Computed values

RbHg2ScTe4 (I222, No. 23) by r2SCAN meta-GGA -> effective mass of electrons 0.59 m_e